{"compound": "tetragonal Al2Mg2Ni3Pd", "space_group": "I4mm, tetragonal", "method": "LAK", "remark": "doubtful: it includes the strain energy of another functional's geometry", "mixing enthalpy with respect to P4/mmm MgNi2Al and P4/mmm MgPd2Al [meV atom⁻¹]": 15.55}